α-TiPt
functional: PBEsol
density of states within about 0.2 eV of the Fermi energy: 0.983 states/eV per atom
mean Fermi velocity ⟨vF⟩: 3.428 10⁵ m/s

Sc2ZnSb (space group Amm2), on the lattice of Y2ZnSb
functional: r2SCAN
density of states within about 0.2 eV of the Fermi energy: 0.797 states/eV per atom
mean Fermi velocity ⟨vF⟩: 3.058 10⁵ m/s
intraband plasma frequency ωp (isotropic average): 2.891 eV
mean ρ0 × λ over crystal directions: 19.87 10⁻¹⁶ Ω m²

BaLaNiO4 (space group I4mm)
functional: optB88-vdW
density of states within about 0.2 eV of the Fermi energy: 0.168 states/eV per atom

MoRuHg (space group I4mm)
functional: LAK
density of states within about 0.2 eV of the Fermi energy: 0.694 states/eV per atom
mean Fermi velocity ⟨vF⟩: 3.802 10⁵ m/s

Ru4CoAl5 (space group P4/mmm)
functional: HSE06
density of states within about 0.2 eV of the Fermi energy: 0.493 states/eV per atom

CaLiScIn (space group F-43m)
functional: HSE12s+SOC
density of states within about 0.2 eV of the Fermi energy: 0.552 states/eV per atom
mean Fermi velocity ⟨vF⟩: 4.085 10⁵ m/s

HfTiCu (space group P4/nmm)
functional: optB88-vdW
density of states within about 0.2 eV of the Fermi energy: 0.642 states/eV per atom

alpha-ditungsten carbide (space group P-3m1)
functional: r2SCAN
density of states within about 0.2 eV of the Fermi energy: 0.456 states/eV per atom
mean Fermi velocity ⟨vF⟩: 7.081 10⁵ m/s
intraband plasma frequency ωp (isotropic average): 7.225 eV
ab-plane unscreened plasma frequency: 6.629 eV
intraband plasma frequency ωp (E ∥ c): 8.289 eV
mean ρ0 × λ over crystal directions: 7.260 10⁻¹⁶ Ω m²

Au7Cu (space group Fm-3m)
functional: r2SCAN+rVV10
density of states within about 0.2 eV of the Fermi energy: 0.290 states/eV per atom

CoPdGe4 (space group R-3m), (0001) plane strained biaxially by -1%
functional: LDA
density of states within about 0.2 eV of the Fermi energy: 0.381 states/eV per atom

Ti3Se2S4 (space group C2/m), pressure: 4 GPa
functional: rVV10
density of states within about 0.2 eV of the Fermi energy: 0.247 states/eV per atom

molybdenum diphosphide (MoP2) (space group Cmc21), -1.5% [100] uniaxial strain
functional: HSE12s
density of states within about 0.2 eV of the Fermi energy: 0.109 states/eV per atom
strain-induced change in total energy: 3.031 meV atom⁻¹
longitudinal stress in uniaxial tension (+) or compression (−): -4.782 GPa

MgFe2SiP (space group I4mm)
functional: r2SCAN
density of states within about 0.2 eV of the Fermi energy: 0.714 states/eV per atom

W2ReS5Te (space group Cm)
functional: r2SCAN+D3(BJ)
density of states within about 0.2 eV of the Fermi energy: 0.473 states/eV per atom

In4N2PBi (space group P3m1)
functional: HSE06
density of states within about 0.2 eV of the Fermi energy: 0.187 states/eV per atom

RuCuAl2 (space group R3m), with the lattice vectors of AgCuAl2
functional: revTPSS
density of states within about 0.2 eV of the Fermi energy: 0.551 states/eV per atom

Ta8In (space group I4/mmm), with the lattice vectors of Ta8Al
functional: r2SCAN+SOC
density of states within about 0.2 eV of the Fermi energy: 0.928 states/eV per atom

Y2NBi (space group P4/nmm), +2% biaxial strain parallel to (110), zero out-of-plane strain
functional: HSE12+SOC
density of states within about 0.2 eV of the Fermi energy: 0.025 states/eV per atom
strain-induced change in total energy: 10.77 meV atom⁻¹
half-trace of the in-plane stress tensor (compression negative): 3.532 GPa

Ta6O (space group C2/m), pressure: 10 GPa
functional: BEEF-vdW
density of states within about 0.2 eV of the Fermi energy: 0.516 states/eV per atom

LaAu2Pt3 (space group Cmmm)
functional: HSE06
density of states within about 0.2 eV of the Fermi energy: 0.377 states/eV per atom

Nb2RuAg (space group P4/mmm), with the lattice vectors of Nb2RuNi
functional: HISS
density of states within about 0.2 eV of the Fermi energy: 0.588 states/eV per atom
mean Fermi velocity ⟨vF⟩: 6.110 10⁵ m/s

Ga2Al3N3P2 (space group R3m), pressure: 7.5 GPa
functional: HSE06
density of states within about 0.2 eV of the Fermi energy: 0.043 states/eV per atom

TaRh (space group Cmcm)
functional: HSE06
density of states within about 0.2 eV of the Fermi energy: 0.481 states/eV per atom
mean Fermi velocity ⟨vF⟩: 4.233 10⁵ m/s

BaAl2Sn2 (space group I4/mmm)
functional: rev-vdW-DF2
density of states within about 0.2 eV of the Fermi energy: 0.317 states/eV per atom